Relaxed structures from a DFT study of Ni on Ti's site at the coherent twin boundary through the cations on (111) in TiN (Fm-3m)

They can include metastable forms and reference structures, such as a clean host or a free molecule. Learned potentials proposed many of the starting structures, and made any amorphous part.

A guest at one site (N126NiTi125, net moment 1.2 μB), relaxed in r2SCAN:
252
Lattice="8.9782 0 0 -4.4891 7.7754 0 0 0 34.3876" pbc="T T T"
Ti 1.497 0.864 1.149
Ti 5.986 3.456 1.146
Ti 1.497 6.048 1.135
Ti 4.49 0.866 1.153
Ti 7.483 0.865 1.153
Ti -0.001 3.456 1.153
Ti 2.995 3.455 1.153
Ti -1.496 6.046 1.153
Ti 4.491 6.048 1.153
N 0.001 1.728 2.371
N 2.993 1.728 2.37
N 5.985 1.729 2.368
N -1.496 4.32 2.367
N 1.497 4.316 2.367
N 4.49 4.319 2.368
N -2.992 6.912 2.371
N -0.003 6.913 2.367
N 2.996 6.914 2.364
Ti 0.006 0.003 3.592
Ti 2.984 0.007 3.592
Ti 1.498 2.581 3.592
Ti 4.491 2.593 3.588
Ti 7.476 2.594 3.585
Ti 0.005 5.187 3.583
Ti 2.989 5.19 3.577
Ti 5.985 5.178 3.585
Ti 1.5 7.769 3.577
N 1.497 0.864 4.83
N 4.486 0.866 4.819
N 7.483 0.868 4.82
N -0.002 3.454 4.82
N 2.993 3.452 4.819
N 5.986 3.456 4.823
N -1.499 6.047 4.82
N 4.493 6.047 4.82
N 1.501 6.05 4.79
Ti 5.983 1.731 6.034
Ti -1.501 4.317 6.045
Ti 1.497 4.343 6.016
Ti 4.491 4.315 6.034
Ti 0.021 6.9 6.016
Ti 2.968 6.897 6.018
Ti 0.017 1.728 6.057
Ti 2.968 1.713 6.086
Ti -2.984 6.926 6.057
N -1.49 2.587 7.236
N 1.505 2.647 7.203
N 4.476 2.584 7.238
N -2.994 5.192 7.236
N -0.002 5.182 7.228
N 2.99 5.184 7.228
N 4.436 7.745 7.208
N -1.444 7.755 7.203
N 1.496 7.773 7.228
Ni 1.237 0.714 8.524
Ti 4.492 0.835 8.524
Ti 7.453 0.845 8.524
Ti 0.028 3.456 8.524
Ti 2.969 3.472 8.524
Ti 5.98 3.453 8.524
Ti 1.487 6.042 8.524
Ti 4.458 6.032 8.524
Ti -1.482 6.071 8.524
N -1.49 2.587 9.812
N 1.505 2.647 9.846
N 4.476 2.584 9.81
N -2.994 5.192 9.812
N -0.002 5.182 9.82
N 2.99 5.184 9.821
N 4.436 7.745 9.841
N -1.444 7.755 9.846
N 1.496 7.773 9.821
Ti 0.017 1.728 10.991
Ti 2.968 1.713 10.962
Ti 5.983 1.731 11.014
Ti -1.501 4.317 11.003
Ti 1.497 4.343 11.033
Ti 4.491 4.315 11.014
Ti -2.984 6.926 10.991
Ti 0.021 6.9 11.033
Ti 2.968 6.897 11.031
N 1.497 0.864 12.219
N 4.486 0.866 12.229
N 7.483 0.868 12.229
N -0.002 3.454 12.229
N 2.993 3.452 12.229
N 5.986 3.456 12.225
N -1.499 6.047 12.229
N 4.493 6.047 12.229
N 1.501 6.05 12.258
Ti 0.006 0.003 13.456
Ti 2.984 0.007 13.457
Ti 1.498 2.581 13.457
Ti 4.491 2.593 13.46
Ti 7.476 2.594 13.464
Ti 0.005 5.187 13.465
Ti 2.989 5.19 13.472
Ti 5.985 5.178 13.464
Ti 1.5 7.769 13.472
N 0.001 1.728 14.677
N 2.993 1.728 14.679
N 5.985 1.729 14.681
N -1.496 4.32 14.681
N 1.497 4.316 14.682
N 4.49 4.319 14.681
N -2.992 6.912 14.677
N -0.003 6.913 14.682
N 2.996 6.914 14.684
Ti 1.497 0.864 15.9
Ti 4.49 0.866 15.895
Ti 7.483 0.865 15.895
Ti -0.001 3.456 15.896
Ti 2.995 3.455 15.895
Ti 5.986 3.456 15.902
Ti -1.496 6.046 15.896
Ti 1.497 6.048 15.914
Ti 4.491 6.048 15.895
N 0 0 17.121
N 2.994 0 17.121
N 5.986 0.002 17.122
N -1.495 2.592 17.122
N 1.497 2.593 17.121
N 4.489 2.592 17.122
N -2.992 5.185 17.122
N -0.001 5.183 17.122
N 2.995 5.183 17.122
Ti 0 1.728 18.346
Ti 2.993 1.728 18.346
Ti 5.986 1.726 18.344
Ti -1.494 4.321 18.344
Ti 1.496 4.319 18.346
Ti 4.487 4.321 18.344
Ti -2.992 6.911 18.346
Ti -0.001 6.912 18.346
Ti 2.994 6.912 18.347
N 1.497 0.864 19.562
N 4.489 0.864 19.563
N 7.483 0.864 19.563
N 0 3.456 19.563
N 2.993 3.456 19.563
N 5.986 3.456 19.561
N -1.496 6.048 19.563
N 1.497 6.048 19.561
N 4.49 6.048 19.563
Ti 0.001 0.001 20.778
Ti 2.993 0.001 20.777
Ti 5.986 0 20.778
Ti -1.496 2.592 20.778
Ti 1.497 2.592 20.777
Ti 4.49 2.592 20.778
Ti -2.993 5.184 20.778
Ti 0.001 5.184 20.778
Ti 2.993 5.184 20.778
N 0.001 1.728 22.015
N 2.993 1.728 22.015
N 5.986 1.728 22.015
N -1.496 4.32 22.015
N 1.497 4.32 22.015
N 4.489 4.32 22.015
N -2.992 6.912 22.015
N 0 6.912 22.015
N 2.993 6.912 22.015
Ti 1.497 0.864 23.235
Ti 4.49 0.864 23.235
Ti 7.482 0.864 23.234
Ti 0 3.456 23.235
Ti 2.993 3.456 23.235
Ti 5.986 3.456 23.234
Ti -1.496 6.048 23.235
Ti 1.497 6.048 23.236
Ti 4.489 6.048 23.234
N 0 0 24.424
N 2.993 0 24.424
N 5.986 0 24.424
N -1.496 2.592 24.424
N 1.497 2.592 24.424
N 4.49 2.592 24.424
N -2.992 5.184 24.424
N 0 5.184 24.424
N 2.993 5.184 24.424
Ti 0 1.728 25.718
Ti 2.993 1.728 25.718
Ti 5.986 1.728 25.718
Ti -1.496 4.32 25.718
Ti 1.497 4.32 25.718
Ti 4.49 4.32 25.718
Ti -2.992 6.911 25.718
Ti 0 6.912 25.718
Ti 2.993 6.912 25.718
N 0 0 27.012
N 2.993 0 27.012
N 5.986 0 27.012
N -1.496 2.592 27.012
N 1.497 2.592 27.012
N 4.49 2.592 27.012
N -2.992 5.184 27.012
N 0 5.184 27.012
N 2.993 5.184 27.012
Ti 1.497 0.864 28.201
Ti 4.49 0.864 28.201
Ti 7.482 0.864 28.202
Ti 0 3.456 28.201
Ti 2.993 3.456 28.201
Ti 5.986 3.456 28.202
Ti -1.496 6.048 28.201
Ti 1.497 6.048 28.2
Ti 4.489 6.048 28.202
N 0.001 1.728 29.421
N 2.993 1.728 29.421
N 5.986 1.728 29.421
N -1.496 4.32 29.421
N 1.497 4.32 29.421
N 4.489 4.32 29.421
N -2.992 6.912 29.421
N 0 6.912 29.421
N 2.993 6.912 29.421
Ti 0.001 0.001 30.659
Ti 2.993 0.001 30.659
Ti 5.986 0 30.658
Ti -1.496 2.592 30.658
Ti 1.497 2.592 30.659
Ti 4.49 2.592 30.658
Ti -2.993 5.184 30.658
Ti 0.001 5.184 30.658
Ti 2.993 5.184 30.658
N 1.497 0.864 31.874
N 4.489 0.864 31.873
N 7.483 0.864 31.873
N 0 3.456 31.873
N 2.993 3.456 31.873
N 5.986 3.456 31.875
N -1.496 6.048 31.873
N 1.497 6.048 31.875
N 4.49 6.048 31.873
Ti 0 1.728 33.09
Ti 2.993 1.728 33.09
Ti 5.986 1.726 33.092
Ti -1.494 4.321 33.092
Ti 1.496 4.319 33.09
Ti 4.487 4.321 33.092
Ti -2.992 6.911 33.09
Ti -0.001 6.912 33.09
Ti 2.994 6.912 33.089
N 0 0 34.315
N 2.994 0 34.315
N 5.986 0.002 34.314
N -1.495 2.592 34.314
N 1.497 2.593 34.315
N 4.489 2.592 34.314
N -2.992 5.185 34.314
N -0.001 5.183 34.314
N 2.995 5.183 34.314

A guest at one site (N126NiTi125, net moment 1.1 μB), relaxed in r2SCAN:
252
Lattice="8.9782 0 0 -4.4891 7.7754 0 0 0 34.3876" pbc="T T T"
Ti 5.983 3.454 1.147
Ti 1.496 6.047 1.137
Ti 1.495 0.863 1.15
Ti 4.488 0.864 1.153
Ti 7.48 0.865 1.153
Ti -0.002 3.454 1.154
Ti 2.992 3.455 1.153
Ti -1.499 6.047 1.154
Ti 4.489 6.045 1.153
N -0.001 1.727 2.371
N 2.992 1.727 2.372
N 5.986 1.728 2.368
N -1.499 4.318 2.368
N 1.494 4.315 2.366
N 4.49 4.32 2.368
N -2.994 6.911 2.371
N -0.005 6.912 2.366
N 2.994 6.912 2.369
Ti 0.007 0.004 3.591
Ti 2.984 0.002 3.593
Ti -1.497 2.595 3.588
Ti 1.494 2.584 3.593
Ti 4.495 2.595 3.583
Ti -2.991 5.181 3.588
Ti 0.006 5.187 3.576
Ti 2.984 5.181 3.579
Ti 1.49 7.769 3.579
N 1.495 0.863 4.831
N 4.489 0.868 4.82
N 7.483 0.864 4.819
N -0.001 3.45 4.821
N 2.997 3.454 4.82
N 5.986 3.456 4.821
N -1.502 6.05 4.821
N 1.488 6.042 4.792
N 4.49 6.049 4.819
Ti 2.987 1.725 6.046
Ti 5.992 1.736 6.039
Ti -1.496 4.32 6.031
Ti 1.495 4.339 6.021
Ti 4.499 4.321 6.039
Ti 0.016 6.901 6.021
Ti 2.968 6.897 6.018
Ti 0.016 1.704 6.081
Ti -3.006 6.938 6.081
N -1.482 2.585 7.237
N 1.489 2.636 7.213
N 4.497 2.596 7.23
N -2.992 5.199 7.237
N 0.002 5.185 7.229
N 2.991 5.184 7.227
N -1.462 7.747 7.213
N 4.424 7.738 7.195
N 1.496 7.774 7.227
Ti 7.49 0.829 8.524
Ti 4.523 0.852 8.524
Ni 1.946 1.123 8.524
Ti 0.007 3.483 8.524
Ti 2.999 3.491 8.524
Ti 5.997 3.463 8.524
Ti -1.469 6.04 8.524
Ti 1.501 6.05 8.524
Ti 4.463 6.072 8.524
N -1.482 2.585 9.811
N 1.489 2.636 9.836
N 4.497 2.596 9.818
N -2.992 5.199 9.811
N 0.002 5.185 9.82
N 2.991 5.184 9.822
N -1.462 7.747 9.836
N 1.496 7.774 9.822
N 4.424 7.738 9.854
Ti 0.016 1.704 10.967
Ti 2.987 1.725 11.002
Ti 5.992 1.736 11.009
Ti -1.496 4.32 11.017
Ti 1.495 4.339 11.028
Ti 4.499 4.321 11.009
Ti -3.006 6.938 10.967
Ti 0.016 6.901 11.028
Ti 2.968 6.897 11.03
N 1.495 0.863 12.218
N 4.489 0.868 12.228
N 7.483 0.864 12.23
N -0.001 3.45 12.227
N 2.997 3.454 12.228
N 5.986 3.456 12.227
N -1.502 6.05 12.227
N 4.49 6.049 12.23
N 1.488 6.042 12.257
Ti 0.007 0.004 13.457
Ti 2.984 0.002 13.455
Ti -1.497 2.595 13.461
Ti 1.494 2.584 13.455
Ti 4.495 2.595 13.466
Ti -2.991 5.181 13.461
Ti 0.006 5.187 13.472
Ti 2.984 5.181 13.47
Ti 1.49 7.769 13.47
N -0.001 1.727 14.678
N 2.992 1.727 14.677
N 5.986 1.728 14.68
N -1.499 4.318 14.681
N 1.494 4.315 14.683
N 4.49 4.32 14.68
N -2.994 6.911 14.678
N -0.005 6.912 14.683
N 2.994 6.912 14.68
Ti 1.495 0.863 15.898
Ti 4.488 0.864 15.895
Ti 7.48 0.865 15.895
Ti -0.002 3.454 15.895
Ti 2.992 3.455 15.895
Ti 5.983 3.454 15.902
Ti -1.499 6.047 15.895
Ti 1.496 6.047 15.912
Ti 4.489 6.045 15.895
N 2.992 -0.001 17.121
N 5.984 0.001 17.122
N -1.497 2.591 17.121
N 1.495 2.591 17.121
N 4.487 2.591 17.122
N -2.993 5.184 17.121
N -0.003 5.182 17.122
N 2.993 5.182 17.122
N 4.488 7.774 17.12
Ti -0.002 1.727 18.346
Ti 2.992 1.728 18.346
Ti 5.985 1.725 18.344
Ti -1.496 4.32 18.344
Ti 1.495 4.319 18.347
Ti 4.486 4.321 18.344
Ti -2.994 6.91 18.346
Ti -0.002 6.911 18.347
Ti 2.992 6.911 18.345
N 1.495 0.863 19.561
N 4.488 0.863 19.563
N 7.481 0.863 19.563
N -0.001 3.455 19.563
N 2.992 3.455 19.563
N 5.984 3.455 19.561
N -1.498 6.047 19.563
N 1.495 6.047 19.561
N 4.488 6.047 19.563
Ti -0.001 0 20.776
Ti 2.99 0 20.777
Ti 1.495 2.59 20.777
Ti 4.488 2.591 20.777
Ti 7.481 2.592 20.777
Ti -0.001 5.183 20.777
Ti 2.991 5.183 20.778
Ti 5.985 5.183 20.777
Ti 1.495 7.775 20.778
N -0.001 1.727 22.015
N 2.991 1.727 22.015
N 5.984 1.727 22.015
N -1.498 4.319 22.015
N 1.495 4.319 22.015
N 4.488 4.319 22.015
N -2.994 6.911 22.015
N -0.001 6.911 22.015
N 2.992 6.911 22.015
Ti 1.496 0.863 23.235
Ti 4.488 0.863 23.234
Ti 7.481 0.863 23.235
Ti -0.001 3.455 23.234
Ti 2.992 3.455 23.234
Ti 5.984 3.455 23.234
Ti -1.497 6.047 23.234
Ti 1.495 6.047 23.236
Ti 4.488 6.047 23.235
N 5.984 -0.001 24.424
N 1.495 2.591 24.424
N 4.488 2.591 24.424
N 7.48 2.591 24.424
N -0.001 5.183 24.424
N 2.991 5.183 24.424
N 5.984 5.183 24.424
N -1.497 7.774 24.424
N 4.488 7.775 24.424
Ti -0.002 1.727 25.718
Ti 2.992 1.727 25.718
Ti 5.984 1.727 25.718
Ti -1.498 4.319 25.718
Ti 1.495 4.319 25.718
Ti 4.488 4.319 25.718
Ti -2.994 6.91 25.718
Ti -0.001 6.911 25.718
Ti 2.992 6.911 25.718
N 5.984 -0.001 27.012
N 1.495 2.591 27.012
N 4.488 2.591 27.012
N 7.48 2.591 27.012
N -0.001 5.183 27.012
N 2.991 5.183 27.012
N 5.984 5.183 27.012
N -1.497 7.774 27.012
N 4.488 7.775 27.012
Ti 1.496 0.863 28.201
Ti 4.488 0.863 28.202
Ti 7.481 0.863 28.201
Ti -0.001 3.455 28.202
Ti 2.992 3.455 28.202
Ti 5.984 3.455 28.202
Ti -1.497 6.047 28.202
Ti 1.495 6.047 28.2
Ti 4.488 6.047 28.201
N -0.001 1.727 29.421
N 2.991 1.727 29.421
N 5.984 1.727 29.421
N -1.498 4.319 29.421
N 1.495 4.319 29.421
N 4.488 4.319 29.421
N -2.994 6.911 29.421
N -0.001 6.911 29.421
N 2.992 6.911 29.421
Ti -0.001 0 30.66
Ti 2.99 0 30.659
Ti 1.495 2.59 30.659
Ti 4.488 2.591 30.659
Ti 7.481 2.592 30.659
Ti -0.001 5.183 30.659
Ti 2.991 5.183 30.658
Ti 5.985 5.183 30.659
Ti 1.495 7.775 30.658
N 1.495 0.863 31.875
N 4.488 0.863 31.873
N 7.481 0.863 31.873
N -0.001 3.455 31.873
N 2.992 3.455 31.873
N 5.984 3.455 31.875
N -1.498 6.047 31.873
N 1.495 6.047 31.875
N 4.488 6.047 31.873
Ti -0.002 1.727 33.09
Ti 2.992 1.728 33.091
Ti 5.985 1.725 33.092
Ti -1.496 4.32 33.092
Ti 1.495 4.319 33.089
Ti 4.486 4.321 33.092
Ti -2.994 6.91 33.09
Ti -0.002 6.911 33.089
Ti 2.992 6.911 33.091
N 2.992 -0.001 34.315
N 5.984 0.001 34.314
N -1.497 2.591 34.315
N 1.495 2.591 34.315
N 4.487 2.591 34.314
N -2.993 5.184 34.315
N -0.003 5.182 34.314
N 2.993 5.182 34.314
N 4.488 7.774 34.316

A guest at one site (N126NiTi125), relaxed in r2SCAN:
252
Lattice="8.9782 0 0 -4.4891 7.7754 0 0 0 34.3876" pbc="T T T"
Ti 1.496 0.864 1.146
Ti 5.985 3.456 1.14
Ti 1.496 6.048 1.135
Ti 4.489 0.866 1.15
Ti 7.482 0.866 1.15
Ti -0.002 3.455 1.15
Ti 2.994 3.455 1.15
Ti -1.498 6.046 1.15
Ti 4.491 6.046 1.15
N 0.001 1.727 2.368
N 2.992 1.727 2.368
N 5.985 1.73 2.364
N -1.498 4.319 2.364
N 1.496 4.314 2.361
N 4.491 4.319 2.364
N -2.993 6.912 2.368
N -0.005 6.914 2.361
N 2.998 6.914 2.361
Ti 0.006 0.003 3.586
Ti 2.987 0.003 3.586
Ti 1.496 2.585 3.586
Ti 4.493 2.594 3.585
Ti 7.478 2.594 3.585
Ti 0.008 5.188 3.568
Ti 2.985 5.188 3.568
Ti 5.985 5.179 3.585
Ti 1.496 7.766 3.568
N 1.496 0.864 4.821
N 4.489 0.867 4.813
N 7.482 0.867 4.813
N -0.002 3.454 4.813
N 2.995 3.454 4.813
N 5.985 3.456 4.821
N -1.499 6.046 4.813
N 1.496 6.048 4.775
N 4.492 6.046 4.813
Ti 5.985 1.732 6.035
Ti -1.5 4.317 6.035
Ti 1.496 4.346 6.007
Ti 4.493 4.317 6.035
Ti 0.023 6.898 6.007
Ti 2.97 6.898 6.007
Ti 0.033 1.709 6.08
Ti 2.959 1.709 6.08
Ti -2.993 6.95 6.08
N 5.985 -0.001 7.222
N -1.485 2.585 7.234
N 4.478 2.585 7.234
N 1.496 2.664 7.175
N -2.993 5.197 7.234
N 0.001 5.184 7.222
N 2.992 5.184 7.222
N -1.434 7.739 7.175
N 4.427 7.739 7.175
Ti 4.482 0.835 8.509
Ti 7.489 0.835 8.509
Ti 0.028 3.464 8.509
Ti 2.964 3.464 8.509
Ti 5.985 3.456 8.528
Ti 1.496 6.048 8.523
Ti -1.475 6.068 8.509
Ti 4.468 6.068 8.509
Ni 1.496 0.864 9.114
N -1.486 2.586 9.81
N 4.479 2.586 9.81
N 1.496 2.68 9.829
N -2.993 5.196 9.81
N 0.001 5.184 9.82
N 2.992 5.184 9.82
N -1.42 7.731 9.829
N 4.412 7.731 9.829
N 1.496 7.774 9.82
Ti 0 1.728 10.995
Ti 2.993 1.728 10.995
Ti 5.985 1.727 11.011
Ti -1.496 4.32 11.011
Ti 1.496 4.34 11.035
Ti 4.488 4.32 11.011
Ti -2.993 6.912 10.995
Ti 0.018 6.901 11.035
Ti 2.975 6.901 11.035
N 1.496 0.864 12.226
N 4.486 0.87 12.231
N 7.485 0.87 12.231
N -0.003 3.45 12.231
N 2.996 3.45 12.231
N 5.985 3.456 12.223
N -1.503 6.048 12.231
N 1.496 6.048 12.246
N 4.496 6.048 12.231
Ti 0.006 0.004 13.464
Ti 2.987 0.004 13.464
Ti 1.496 2.585 13.464
Ti 4.498 2.597 13.47
Ti 7.473 2.597 13.47
Ti 0.008 5.188 13.473
Ti 2.985 5.188 13.473
Ti 5.985 5.173 13.47
Ti 1.496 7.766 13.473
N 0.001 1.728 14.681
N 2.992 1.728 14.681
N 5.985 1.727 14.684
N -1.496 4.32 14.684
N 1.496 4.318 14.687
N 4.489 4.32 14.684
N -2.993 6.912 14.681
N -0.002 6.913 14.687
N 2.995 6.913 14.687
Ti 1.496 0.864 15.908
Ti 4.49 0.866 15.897
Ti 7.481 0.866 15.897
Ti -0.002 3.455 15.897
Ti 2.995 3.455 15.897
Ti 5.985 3.456 15.905
Ti -1.498 6.046 15.897
Ti 1.496 6.048 15.912
Ti 4.491 6.046 15.897
N 2.994 0 17.123
N 5.985 0.001 17.124
N 8.977 0 17.123
N -1.496 2.591 17.125
N 1.496 2.593 17.123
N 4.488 2.591 17.125
N -2.993 5.184 17.125
N -0.001 5.183 17.124
N 2.993 5.183 17.124
Ti 0.001 1.728 18.349
Ti 2.992 1.728 18.349
Ti 5.985 1.725 18.347
Ti -1.494 4.321 18.347
Ti 1.496 4.318 18.349
Ti 4.487 4.321 18.347
Ti -2.993 6.912 18.349
Ti -0.002 6.912 18.349
Ti 2.995 6.912 18.349
N 1.496 0.864 19.565
N 4.489 0.864 19.565
N 7.482 0.864 19.565
N 0 3.456 19.565
N 2.993 3.456 19.565
N 5.985 3.456 19.563
N -1.497 6.047 19.565
N 1.496 6.048 19.563
N 4.489 6.047 19.565
Ti 2.993 0 20.778
Ti 5.985 0 20.78
Ti 8.978 0 20.778
Ti -1.496 2.592 20.779
Ti 1.496 2.593 20.778
Ti 4.489 2.592 20.779
Ti -2.993 5.184 20.779
Ti 0 5.184 20.78
Ti 2.993 5.184 20.78
N 0.001 1.728 22.016
N 2.992 1.728 22.016
N 5.985 1.728 22.016
N -1.496 4.32 22.016
N 1.496 4.319 22.016
N 4.489 4.32 22.016
N -2.993 6.912 22.016
N -0.001 6.912 22.016
N 2.994 6.912 22.016
Ti 1.496 0.864 23.236
Ti 4.49 0.864 23.236
Ti 7.481 0.864 23.236
Ti 0 3.456 23.236
Ti 2.993 3.456 23.236
Ti 5.985 3.456 23.234
Ti -1.496 6.047 23.236
Ti 1.496 6.048 23.234
Ti 4.489 6.047 23.236
N -0.001 0 24.424
N 2.993 0 24.424
N 5.985 0 24.424
N -1.496 2.592 24.424
N 1.496 2.592 24.424
N 4.489 2.592 24.424
N -2.993 5.183 24.424
N 0 5.184 24.424
N 2.993 5.184 24.424
Ti 0 1.728 25.718
Ti 2.993 1.728 25.718
Ti 5.985 1.728 25.718
Ti -1.497 4.319 25.718
Ti 1.496 4.32 25.718
Ti 4.489 4.319 25.718
Ti -2.993 6.912 25.718
Ti 0 6.911 25.718
Ti 2.993 6.911 25.718
N 0 0 27.012
N 2.993 0 27.012
N 5.985 0 27.012
N -1.497 2.592 27.012
N 1.496 2.592 27.012
N 4.489 2.592 27.012
N -2.993 5.183 27.012
N 0 5.184 27.012
N 2.993 5.184 27.012
Ti 1.496 0.864 28.203
Ti 4.489 0.864 28.2
Ti 7.482 0.864 28.2
Ti 0 3.456 28.2
Ti 2.993 3.456 28.2
Ti 5.985 3.456 28.201
Ti -1.496 6.048 28.2
Ti 1.496 6.048 28.199
Ti 4.489 6.048 28.2
N 0 1.728 29.419
N 2.993 1.728 29.419
N 5.985 1.728 29.419
N -1.497 4.32 29.419
N 1.496 4.319 29.419
N 4.489 4.32 29.419
N -2.993 6.911 29.419
N 0 6.912 29.419
N 2.993 6.912 29.419
Ti 0.001 0.001 30.657
Ti 2.992 0.001 30.657
Ti 5.985 0 30.657
Ti -1.495 2.591 30.657
Ti 1.496 2.591 30.657
Ti 4.488 2.591 30.657
Ti -2.993 5.185 30.657
Ti 0 5.184 30.657
Ti 2.992 5.184 30.657
N 1.496 0.864 31.872
N 4.489 0.864 31.871
N 7.482 0.864 31.871
N 0 3.456 31.871
N 2.993 3.456 31.871
N 5.985 3.456 31.872
N -1.496 6.047 31.871
N 1.496 6.048 31.873
N 4.489 6.047 31.871
Ti -0.001 1.728 33.087
Ti 2.994 1.728 33.087
Ti 5.985 1.727 33.09
Ti -1.495 4.32 33.09
Ti 1.496 4.318 33.085
Ti 4.488 4.32 33.09
Ti -2.993 6.91 33.087
Ti -0.002 6.912 33.085
Ti 2.994 6.912 33.085
N 0 0 34.312
N 2.993 0 34.312
N 5.985 0.002 34.31
N -1.495 2.591 34.311
N 1.496 2.592 34.312
N 4.488 2.591 34.311
N -2.993 5.185 34.311
N -0.001 5.183 34.31
N 2.994 5.183 34.31
